Simulation summary

gas-phase proton-transfer reaction WOCl4 + CH3OH → WO(CH3O)Cl3 + HCl
functional: ωB97X-D3(BJ)
reacting W-Cl bond length in reactant 1: 2.28 Å
Mayer bond order of the first reactant's reacting tungsten–chlorine bond: 1.10
net charge on the W atom in reactant 1 by Hirshfeld partitioning: 0.69 e
H–O interatomic distance for the bond undergoing reaction in the second reactant: 0.96 Å
second-reactant Mayer bond order for the H–O bond that undergoes reaction: 0.98

the gas-phase abstraction WCl5 + SiCl3 → WCl4 + SiCl4
functional: ωB97X-D3(BJ)
reacting W-Cl bond length in reactant 1: 2.30 Å
Mayer bond order of the first reactant's reacting tungsten–chlorine bond: 1.10
net charge on the W atom in reactant 1 by Hirshfeld partitioning: 0.51 e

the product complex of the gas-phase ligand exchange WOCl4 + Zn(C2H5)2 → WO(C2H5)Cl3 + Zn(C2H5)Cl, singlet
functional: ωB97X-D3(BJ)
W-Cl bond length (bond that breaks during the reaction): 2.63 Å
W-Cl MBO (bond broken on reaction): 0.47
Zn-C bond length (bond that breaks during the reaction): 4.24 Å
Zn-C MBO (bond broken on reaction): 0.00
d(W–C) for the bond formed by the reaction: 2.10 Å
Mayer bond order of the new W–C bond made by the reaction: 1.09

reactant-side complex along the gas-phase abstraction path from WO2Cl2 + CH3 to WO2Cl + CH3Cl, multiplicity = 2
functional: ωB97X-D3(BJ)
W-Cl bond length (bond that breaks during the reaction): 2.28 Å
W-Cl MBO (bond broken on reaction): 1.05
d(C–Cl) for the bond formed by the reaction: 3.15 Å
Mayer bond order of the new C–Cl bond made by the reaction: 0.00

gas-phase TS for WCl5 + Si(OOH)(OSiH3)3 → W(OOSi(OSiH3)3)Cl4 + HCl, doublet path; second reactant: a molecular model of a hydroperoxide; surface modeled: silica
functional: ωB97X-D3(BJ)
bond-breaking W···Cl distance: 2.62 Å
W-Cl Mayer bond order (breaking bond): 0.51
bond-breaking H···O distance: 1.36 Å
H-O Mayer bond order (breaking bond): 0.26
W···O separation in the nascent bond: 2.04 Å
Mayer bond order of the incipient W···O bond: 0.68

abstraction WCl5(g) + CH3(g) → WCl4(g) + CH3Cl(g)
functional: ωB97X-D3(BJ)
reacting W-Cl bond length in reactant 1: 2.30 Å
Mayer bond order of the first reactant's reacting tungsten–chlorine bond: 1.10
net charge on the W atom in reactant 1 by Hirshfeld partitioning: 0.51 e

gas-phase complex formed between WCl5 and cyclic CH2SiH2CH2SiH2 before they react to yield W(CH2SiH2CH2SiH2Cl)Cl4, doublet; second reactant: a molecular model of a carbosilane ring of two Si; surface modeled: a low-k organosilicate
functional: ωB97X-D3(BJ)
W-Cl bond length (bond that breaks during the reaction): 2.33 Å
W-Cl MBO (bond broken on reaction): 1.01
Si-C bond length (bond that breaks during the reaction): 1.86 Å
Si-C MBO (bond broken on reaction): 1.08
d(W–C) for the bond formed by the reaction: 4.07 Å
Mayer bond order of the new W–C bond made by the reaction: 0.00

reactant adduct in the vapor-phase ligand-exchange step WOCl4 + Al(C2H5)3 → WO(C2H5)Cl3 + Al(C2H5)2Cl, spin singlet
functional: ωB97X-D3(BJ)
W-Cl bond length (bond that breaks during the reaction): 2.45 Å
W-Cl MBO (bond broken on reaction): 0.65
Al-C bond length (bond that breaks during the reaction): 2.06 Å
Al-C MBO (bond broken on reaction): 0.65
d(W–C) for the bond formed by the reaction: 2.57 Å
Mayer bond order of the new W–C bond made by the reaction: 0.41